Simulation summary

Ba3Ga3N5 (space group C2/c), (101) surface by r2SCAN => surface energy per unit area 0.8 J/m^2
Au4MgSc3 (space group R-3m, No. 166), (0001) surface by r2SCAN => surface energy per unit area 1.2 J/m^2
BeTa2 (space group I4/mcm, No. 140), (100) surface by r2SCAN => surface energy per unit area 3.0 J/m^2
Sc5O (space group C2/c), (11-2) surface by r2SCAN => surface energy per unit area 1.3 J/m^2
Sr3GeN3 (space group R-3, No. 148), (2-1-13) surface by r2SCAN => surface energy per unit area 0.9 J/m^2
Ba2ZnS3 (space group Pnma), (012) surface by r2SCAN => surface energy per unit area 0.5 J/m^2
Ba2TeF2 (space group I4/mmm, No. 139), (103) surface by r2SCAN+rVV10 => surface energy per unit area 0.5 J/m^2
Al5Ti2Sc (space group I4/mmm, No. 139), (114) surface by r2SCAN => surface energy per unit area 1.6 J/m^2
CuGd3O6 (space group P-1, No. 2), (2-11) surface by r2SCAN+U => surface energy per unit area 0.9 J/m^2
CdSr2SbP (space group Cmc21, No. 36), (150) surface by r2SCAN+rVV10 => surface energy per unit area 0.8 J/m^2
Sn2AgAs3 (space group Cc, No. 9), (11-1) surface by r2SCAN+rVV10 => surface energy per unit area 0.7 J/m^2
C15 Pt2Ca (space group Fd-3m, No. 227), (331) surface by r2SCAN => surface energy per unit area 1.4 J/m^2